First-principles data

tetragonal Zn2AgMg in P4/mmm, No. 123, on the lattice of MgPdZn2
functional: MS2
density of states N(E) averaged over approximately EF ± 0.2 eV: 0.280 states/eV per atom
mean magnitude of the group velocity on the Fermi surface: 11.63 10⁵ m/s

trigonal zinc selenide in P3m1, No. 156, +1% biaxial strain in the (0001) plane
functional: PET-OMAD-S (machine-learned potential)
strain energy: 1.774 meV atom⁻¹
direction-averaged in-plane stress σip (positive for tension): 1.247 GPa

CdIn4Sb4Se in R3m
functional: r²SCAN
remark: without LO-TO splitting
top zone-centre optical mode: 202 cm-1

hexagonal Ca4N2ClI in P-6m2, No. 187, at 4 GPa
functional: PBEsol
remark: without LO-TO splitting
top zone-centre optical mode: 512 cm-1

trigonal MoZr2 in P-3m1, No. 164
functional: r²SCAN
ρ × λ parallel to the c axis: 8.824 10⁻¹⁶ Ω m²

tetragonal LaLiOS in P4/nmm, No. 129
functional: r²SCAN
ΔEf: -2.78 eV per atom

In3AlSb4 in P-43m
functional: r²SCAN
cell volume per atom: 33.6 Å³/atom

rhombohedral BeK4P2 in R-3m, No. 166
functional: r²SCAN+D3(BJ)-ATM
ΔEf: -0.52 eV per atom

rhombohedral Zn4MgSe2Te3 in R3m, No. 160
functional: HSE12
theoretical bandgap energy: 1.87 eV

tetragonal Al2GaBN4 in I-4, No. 82, -3% biaxial strain in the (001) plane
functional: PBEsol
lattice strain Δd/d0 of the (001) planes: 2.942 %

trigonal V3HfC2N2 in P3m1, No. 156
functional: MACE-MPA-0 (machine-learned potential)
ΔEf: -0.62 eV per atom

trigonal HfTiZr2N4 in P3m1, No. 156
functional: r²SCAN
ΔEf: -1.83 eV per atom

hexagonal Zn3Rh2La in P6/mmm, No. 191, +2% uniaxial strain along [1-100], other dimensions held
functional: PBEsol
lowest ω_opt(Γ) (< 0 if imaginary): 84.91 cm-1

rhombohedral HfSc2PbO6 in R3, No. 146
functional: optB88-vdW
directionally averaged hole effective mass (harmonic mean): 8.061 mₑ

tetragonal Ti4ZrC5 in I4/m, No. 87
functional: r²SCAN
density of states N(E) averaged over approximately EF ± 0.2 eV: 0.128 states/eV per atom

orthorhombic tin monoxide in Pca21, No. 29
functional: HSE06
theoretical direct gap Eg,dir: 2.787 eV
experimental value: SnO (P4/nmm): smallest direct gap 2.5 eV

tetragonal Pt2Mn3 in P4/mmm, No. 123, +2% uniaxial strain along [100], other dimensions held
functional: PBEsol
remark: not the ground state; doubtful
magnetic moment: 1.80 μB/atom

tetragonal Al4CuTa in P4/mmm, No. 123
functional: MACE-MPA-0 (machine-learned potential)
cell volume per atom: 17.4 Å³/atom

monoclinic HgCdS2 in C2, No. 5, +1.2% biaxial strain in the (010) plane
functional: HSE06
theoretical bandgap energy: 1.62 eV

monoclinic Zn3MgGe2O8 in Cm, No. 8
functional: LDA
remark: doubtful: it includes the strain energy of another functional's geometry
ΔEf: -2.00 eV per atom

tetragonal ThHfCl8 in I-4m2, No. 119, +1.5% biaxial strain in the (110) plane
functional: PBEsol
remark: without LO-TO splitting
top zone-centre optical mode: 342 cm-1

Ba2SrCu3O6 in C2/m, +2.4% biaxial strain in the (100) plane
functional: PBEsol
theoretical bandgap energy: 0.00 eV

In6WO12 in R-3, -3.6% uniaxial strain along [0001]
functional: PBEsol
total (electronic + ionic) dielectric constant: 42.6

cinnabar (mercury sulfide), +1.5% shear strain between [0001] and [1-100]
functional: LDA
theoretical direct gap Eg,dir: 0.688 eV
experimental value: unstrained HgS (red HgS, P3121): band gap 2.1 eV